compound & symmetry & system & method & remark & result \\
\hline
ZnTe & F-43m & Sb on Zn's site, net spin 1 μB at charge 0 and 0 μB at charge -1 & HSE06 hybrid DFT & - & mass-weighted atomic displacement between the relaxed 0 and -1 charge states 12.61 amu^½ Å; largest atomic displacement between the 0 and -1 charge states 1.26 Å \\
a P vacancy near the interface of pseudomorphic In0.5Ga0.5P on GaAs(001) & - & 6.3 Å into the In0.5Ga0.5P from interface 1, at a site bonded to 2 Ga + 2 In & HSE06 hybrid DFT & one site in one model; one charge is only metastable; includes a wider rearrangement of the stack; this method missed its lab check; includes rebonding & ΔQ between the relaxed geometries of charge states -1 and -3 14.8 amu^½ Å \\
In vacancy in the interfacial region of pseudomorphic In$_{0.5}$Ga$_{0.5}$As on InP(001) & - & In$_{0.5}$Ga$_{0.5}$As side of interface 1, depth 8.1 Å, 4 As first neighbours & HSE06 hybrid DFT & one site in one model; the defect moves or rebonds away from this site; not converged with the cell's size; this method missed its lab check; includes rebonding & ΔQ between the relaxed geometries of charge states +3 and +1 17.6 amu^½ Å \\
diamond (C) & - & Zn$_\text{C}$ center, total magnetization (μB): 3 for q = +1, 2 for q = 0 & r2SCAN meta-GGA & the spin is unsure & mass-weighted atomic displacement between the relaxed +1 and 0 charge states 0.59 amu^½ Å; largest atomic displacement between the +1 and 0 charge states 0.05 Å \\
monoclinic InGaZnO$_{4}$ & P2/m & nearest-neighbor W$_\text{In}$–O$_\text{i}$ pair, with an ordered cation distribution, In sublattice site surrounded by 6 O at 2.19 Å on average, net spin moment 1 μB when the charge is +2 and 0 μB when it is +1, in a metastable geometry when it is +1 & DD-r2SCAN & one charge is never the lowest (negative U) & mass-weighted atomic displacement between the relaxed +2 and +1 charge states 4.94 amu^½ Å; largest atomic displacement between the +2 and +1 charge states 0.23 Å \\
4H-SiC & - & nearest-neighbor Al$_\text{Si}$–H$_\text{i}$ pair, Si_k site, net magnetic moment 1 μB when the charge is -1 and 0 μB when it is -2 & DD-r2SCAN & one charge is never the lowest (negative U); the pair isn't bound at some charges & mass-weighted atomic displacement between the relaxed -1 and -2 charge states 1.13 amu^½ Å; largest atomic displacement between the -1 and -2 charge states 0.25 Å \\
diamond-cubic Ge & Fd-3m & Al on Ge's site next to S on Ge's site, net spin 1 μB at charge 0 and 0 μB at charge -1 & HISS & it has rearranged away from the named sites & mass-weighted atomic displacement between the relaxed 0 and -1 charge states 5.81 amu^½ Å; largest atomic displacement between the 0 and -1 charge states 0.67 Å \\
rutile SnO$_{2}$ & - & Ru$_\text{Sn}$ center, total magnetization (μB): 3 for q = +1, 2 for q = 0 & HISS & - & mass-weighted atomic displacement between the relaxed +1 and 0 charge states 1.45 amu^½ Å; largest atomic displacement between the +1 and 0 charge states 0.07 Å \\
alpha-Al$_{2}$O$_{3}$ & R$\bar{3}$c & Ge$_\text{Al}$ center, total magnetization (μB): 0 for q = +1, 1 for q = 0 & DD-r2SCAN & one charge is never the lowest (negative U) & mass-weighted atomic displacement between the relaxed +1 and 0 charge states 1.93 amu^½ Å; largest atomic displacement between the +1 and 0 charge states 0.20 Å \\
hexagonal La$_{2}$O$_{3}$ & - & Sn$_\text{La}$ center, total magnetization (μB): 1 for q = 0, 0 for q = -1 & DD-r2SCAN & one charge is never the lowest (negative U) & mass-weighted atomic displacement between the relaxed 0 and -1 charge states 2.84 amu^½ Å; largest atomic displacement between the 0 and -1 charge states 0.18 Å \\
B1 MgO & - & H$_\text{i}$ center, total magnetization (μB): 0 for q = +1, 1 for q = 0 & DD-r2SCAN & one charge is never the lowest (negative U) & mass-weighted atomic displacement between the relaxed +1 and 0 charge states 2.28 amu^½ Å; largest atomic displacement between the +1 and 0 charge states 0.88 Å \\
HfZrO$_{4}$ & Pc & Rh$_\text{Hf}$ center, total spin moment of 1 μB in the -2 charge state and 0 μB in the -3 charge state, with a metastable structure in the -3 charge state & HISS & - & mass-weighted atomic displacement between the relaxed -2 and -3 charge states 4.09 amu^½ Å; largest atomic displacement between the -2 and -3 charge states 0.63 Å \\